DFT results

According to HSE06, m-phase ZrO2 (P21/c) containing magnesium at 6.25% and tungsten at 6.25% of all cations (stress-free, one quasi-random Zr28Mg2W2O64 cell) (remark: not checked against measurements) has a calculated band-gap energy (counting any defect levels) of 4.05 eV.

According to HSE06 on r²SCAN+rVV10 geometries, ZrO2 (polar orthorhombic Pca2₁) doped with Tb on 6.25% of the cation sublattice and charge-balanced by vacancies on 1.56% of O sites (stress-free, one quasi-random Zr30Tb2O63 cell, lowest unconstrained path found for polarization reversal in 32 formula units) (remark: 4f levels left out) has a calculated band-gap energy (at the transition state) of 5.42 eV.

According to HSE06 on r²SCAN+rVV10 geometries, polar orthorhombic (Pca21) Hf0.5Zr0.5O2 with Sn on 6.25% of the cation sites (clamped to the polar phase's (001) plane at -2% biaxial strain, in its own lowest orientation, one quasi-random Hf15Zr15Sn2O64 cell) (remark: not checked against measurements) has a calculated band-gap energy (counting any defect levels) of 5.45 eV.

According to HSE06 on r²SCAN+rVV10 geometries, rock salt Al0.75Sc0.25N with Mg on 2.08% of the cation sites and Hf on 2.08% of the cation sites (stress-free, one quasi-random Al34Sc12HfMgN48 cell) (remark: this method missed its lab check) has a calculated band-gap energy (counting any defect levels) of 2.79 eV.

According to LDA, HfO2 (polar orthorhombic Pca2₁) doped with Be on 3.12% of the cation sublattice and charge-balanced by vacancies on 1.56% of O sites (clamped to the polar phase's (001) plane at 0% biaxial strain, in its own lowest orientation, one quasi-random Hf31BeO63 cell) (remark: not checked against measurements) has a calculated band-gap energy (counting any defect levels) of 3.76 eV.

At the PBEsol level, Mg-Hf co-doped h-BN-like GaN (8.33% Mg, 8.33% Hf of cation sites), constrained to be planar (clamped to the wurtzite phase's (0001) plane at +2% biaxial strain, one quasi-random Ga40Mg4Hf4N48 cell) (remark: the same calculation in HSE06 missed its lab check) shows a calculated band-gap energy (counting any defect levels) of 1.40 eV.

According to r²SCAN+rVV10, antipolar orthorhombic (Pbca) ZrO2 with Y on 12.5% of the cation sites and compensating vacancies on 3.12% of the O sites (clamped to the polar phase's (001) plane at 0% biaxial strain, in its own lowest orientation, one quasi-random Zr28Y4O62 cell) (remark: not checked against measurements) has a calculated band-gap energy (counting any defect levels) of 4.14 eV.

According to HSE06 on r²SCAN+rVV10 geometries, wurtzite AlN co-doped with Mg (16.7% of cation sites) and Ti (16.7% of cation sites) ((0001) film at +2% biaxial strain, one quasi-random Al32Mg8Ti8N48 cell, uniform polarization reversal through the layered hexagonal structure) has a calculated band-gap energy (at the transition state) of 1.47 eV.

According to LDA, perovskite SrTiO3 with 2 Na for Sr and 2 Nb for Ti in 8 formula units (one quasi-random cell, stress-free, space group Cm) (remark: not checked against measurements; functionals give different space groups) has a calculated band-gap energy of 1.99 eV.

According to HSE06 on r²SCAN+rVV10 geometries, HfO2 (polar orthorhombic Pca2₁) doped with Ag on 6.25% of the cation sublattice and charge-balanced by vacancies on 4.69% of O sites (stress-free, one quasi-random Hf30Ag2O61 cell) (remark: not checked against measurements) has a calculated band-gap energy (counting any defect levels) of 3.94 eV.

At the HSE06 on r²SCAN+rVV10 geometries level, zinc-blende-type GaN alloyed with Cr at a cation fraction of 16.7% (stress-free, one quasi-random Ga40Cr8N48 cell) (remark: this method missed its lab check; a structure has almost no gap, so the k-mesh may be too coarse) shows a calculated band-gap energy (counting any defect levels) of 1.28 eV.

According to HSE06 on r²SCAN+rVV10 geometries, an α-In2Se3-type In2S3 bilayer with AbBcA BaCcB stacking and the fourfold-coordinated cations of both layers away from the interface (at +4% biaxial strain, sites lettered from the bottom, anions in capitals) (remark: not checked against measurements) has a calculated band-gap energy of 1.38 eV.

At the HSE06 level, Hf/C co-substituted wurtzite Al0.67Sc0.33N (8.33% of cation sites Hf, 8.33% of anion sites C) (stress-free, one quasi-random Al28Sc16Hf4C4N44 cell) (remark: this method missed its lab check) shows a calculated band-gap energy (counting any defect levels) of 3.24 eV.

According to HSE06, monoclinic (P21/c) HfO2 with La on 3.12% of the cation sites and H on 1.56% of the anion sites (stress-free, one quasi-random Hf31LaO63H cell) (remark: not checked against measurements) has a calculated band-gap energy (counting any defect levels) of 5.75 eV.

At the HSE06 on r²SCAN+rVV10 geometries level, wurtzite Al0.75Sc0.25N with Zr on 6.25% of the cation sites and compensating vacancies on 2.08% of the cation sites ((0001) film at -2% biaxial strain, one quasi-random Al32Sc12Zr3N48 cell, lowest unconstrained path found for polarization reversal in 48 formula units) shows a calculated band-gap energy (at the transition state) of 3.33 eV.

At the HSE06 on r²SCAN+rVV10 geometries level, Hf0.5Zr0.5O2 (polar orthorhombic Pca2₁) doped with Ca on 6.25% of the cation sublattice and charge-balanced by vacancies on 3.12% of O sites ((001) film at 0% biaxial strain, one quasi-random Hf15Zr15Ca2O62 cell, uniform polarization reversal through the tetragonal structure) shows a calculated band-gap energy (at the transition state) of 5.34 eV.